DFT results

| Crystal | Symmetry | System | Theory | Remark | E<sub>surf</sub> [J/m²] |
|---|---|---|---|---|---|
| YMoN<sub>2</sub> | No. 62 | (101)-oriented surface | r2SCAN | - | 2.02 |
| ScNb<sub>3</sub>O<sub>9</sub> | No. 11 | (102)-oriented surface | r2SCAN | - | 0.90 |
| TaI<sub>4</sub> (tantalum(IV) iodide) | No. 12 | (10-1)-oriented surface | r2SCAN+rVV10 | - | 0.14 |
| Heusler Ni2MnSb | Fm-3m | (331) surface | r2SCAN | - | 1.16 |
| AgZn<sub>2</sub>InPo<sub>4</sub> | No. 121 | (001)-oriented surface | r2SCAN | - | 0.26 |
| LaAgTe<sub>2</sub> | No. 156 | (0001)-oriented surface | r2SCAN | may be polar | 0.37 |
| Ta<sub>5</sub>Si<sub>3</sub>N | No. 193 | (11-21)-oriented surface | r2SCAN | - | 2.30 |
| ordered Cu<sub>2</sub>Se<sub>2.5</sub>S<sub>0.5</sub> | No. 59 | (201)-oriented surface | r2SCAN | - | 0.32 |
| AgAl<sub>2</sub>AsSe<sub>2</sub> | No. 119 | (001)-oriented surface | r2SCAN+rVV10 | - | 0.47 |
| CrSCl (chromium thiochloride) | No. 59 | (001)-oriented surface | r2SCAN+rVV10 | - | 0.13 |
| SbO<sub>2</sub>F | No. 9 | (110)-oriented surface | r2SCAN | - | 0.87 |
| La<sub>8</sub>Nb<sub>7</sub>VO<sub>32</sub> | No. 3 | (010)-oriented surface | r2SCAN+rVV10 | - | 0.87 |
| SrLa<sub>5</sub>In<sub>6</sub> | No. 71 | (123)-oriented surface | r2SCAN | - | 0.81 |
| CsAlO<sub>2</sub> (caesium aluminate) | No. 227 | (111)-oriented surface | r2SCAN | - | 0.96 |
| Zr<sub>4</sub>N | No. 164 | (01-11)-oriented surface | r2SCAN | - | 1.76 |
| 1T-titanium(IV) selenide | No. 164 | (0001)-oriented surface | r2SCAN | - | 0.05 |
| YTiO<sub>3</sub>F | No. 12 | (201)-oriented surface | r2SCAN | - | 0.78 |
| KNa<sub>2</sub>Sb | No. 225 | (331)-oriented surface | r2SCAN+rVV10 | - | 0.45 |
| double perovskite Cs<sub>2</sub>AgAsCl<sub>6</sub> | - | (111)-oriented surface | r2SCAN+rVV10 | - | 0.31 |
| Ti<sub>5</sub>Te<sub>4</sub> | No. 87 | (120)-oriented surface | PBEsol | - | 0.72 |
| α-magnesium orthogermanate | - | (100)-oriented surface | r2SCAN+rVV10 | - | 1.31 |
| trigonal GST147 | - | (10-13)-oriented surface | r2SCAN+D4 | - | 0.34 |
| ordered Mg<sub>0.2</sub>Hg<sub>0.8</sub>Te | No. 82 | (110)-oriented surface | r2SCAN+rVV10 | - | 0.35 |
| Mn3Zn11 | Immm | (010) surface | r2SCAN | - | 1.06 |
| Ca<sub>2</sub>InTaO<sub>6</sub> | No. 14 | (11-3)-oriented surface | r2SCAN | - | 1.39 |
| SrAuIn<sub>3</sub> | No. 107 | (213)-oriented surface | r2SCAN | - | 0.70 |
| Hf<sub>4</sub>NiAs | No. 97 | (101)-oriented surface, no spin | r2SCAN | - | 1.98 |
| As16S17 | P2 | (11-1) surface | r2SCAN+rVV10 | - | 0.14 |
| Ti<sub>6</sub>Al<sub>2</sub>C | No. 225 | (311)-oriented surface | r2SCAN | - | 2.14 |
| Ti<sub>2</sub>GaSi<sub>3</sub> | No. 38 | (102)-oriented surface | r2SCAN | - | 1.77 |
| Y<sub>5</sub>AlTe<sub>4</sub> | No. 87 | (110)-oriented surface | r2SCAN | - | 0.60 |
| Zr<sub>2</sub>CuGe<sub>4</sub> | No. 63 | (041)-oriented surface | r2SCAN | - | 1.45 |